First-principles data

Task: estimate the AM05 result for In₂Ga₂AlN₅ in C222₁, No. 20 (ε_[010] = -0.5%, uniaxial).
Answer: mean electron effective mass 0.11 electron masses